| Formula | Case | Theory | Remark | Thermodynamic threshold energy at 0 K [eV] |
|---|---|---|---|---|
| gas-phase EI fragmentation pathway H$_3$PO$_4$ + e⁻ → [PO(OH)$_2$]⁺ + OH + 2e⁻ | parent molecule: phosphoric acid | PBE0-D3(BJ)//ωB97X-D3(BJ) | not checked against measurements | 13.14 |
| gas-phase dissociative ionization e⁻ + Zr(NEtMe) → Zr⁺ + NEtMe + 2 e⁻ | - | r²SCAN-D4//ωB97X-D3(BJ) | not checked against measurements; a ground state's spin is unsure; an atom's spin-orbit lowering may be too small | 9.74 |
| gas-phase dissociative electron attachment e⁻ + GaCl2(NMe2) → GaCl(NMe2)⁻ + Cl | - | r²SCAN-D4//ωB97X-D3(BJ) | not checked against measurements | 2.03 |
| the gas-phase dissociative electron attachment e⁻ + PtMe3 → PtMe2 + CH3⁻ | - | ωB97M-V//ωB97X-D3(BJ) | not checked against measurements | 1.25 |
| gas-phase dissociative ionization e⁻ + MoCl4(OEt) → MoCl3(OEt) + Cl⁺ + 2 e⁻ | - | PBE0-D3(BJ)//ωB97X-D3(BJ) | not checked against measurements | 15.37 |
| gas-phase dissociative electron attachment e⁻ + SiMeF2 → SiF2⁻ + CH3 | - | CCSD(T)//ωB97X-D3(BJ) | not checked against measurements | 1.50 |
| the gas-phase ion-pair formation e⁻ + AlCl2(SMe) → AlCl(SMe)⁺ + Cl⁻ + e⁻ | - | ωB97M-V//ωB97X-D3(BJ) | not checked against measurements | 8.62 |
| the gas-phase dissociative ionization e⁻ + MnCl(CO)4 → Mn(CO)4⁺ + Cl + 2 e⁻ | - | B2GP-PLYP-D3(BJ)//ωB97X-D3(BJ) | not checked against measurements; a ground state's spin is unsure | 11.69 |
| gas-phase dissociative ionization e⁻ + Si(allyl)F3 → Si(allyl)F2⁺ + F + 2 e⁻ | - | ωB97M-V//ωB97X-D3(BJ) | not checked against measurements | 14.09 |
| gas-phase ion-pair formation e⁻ + PH2(SiMe3) → PH2⁻ + SiMe3⁺ + e⁻ | - | CCSD(T)//ωB97X-D3(BJ) | not checked against measurements | 8.25 |
| gas-phase dissociative ionization e⁻ + ZrCp(NMe2) → ZrCp + NMe2⁺ + 2 e⁻ | - | ωB97M-V//ωB97X-D3(BJ) | not checked against measurements; a ground state's spin is unsure; the ion is taken intact, though it has a lower isomer | 12.63 |
| dissociative attachment process e + GeH$_2$(GeH$_3$) → H⁻ + GeH(GeH$_3$) in the gas phase | - | B2GP-PLYP-D3(BJ)//ωB97X-D3(BJ) | not checked against measurements | 1.95 |